| crystal | case | theory | remark | Fermi level above the conduction band edge (undoped host with as many electrons in rigid bands) [eV] | density of states at the Fermi level (undoped host with as many electrons in rigid bands) [per eV per cm³] |
|---|---|---|---|---|---|
| anatase TiO2 (I41/amd) with Sb on 1.56% of the Ti sites (4.6×10²⁰ cm⁻³) | periodic array of neutral dopants, at the undoped r2SCAN lattice, no spin-orbit coupling | LAK on r²SCAN geometries | not checked against measurements | 0.206 | 3.7e+21 |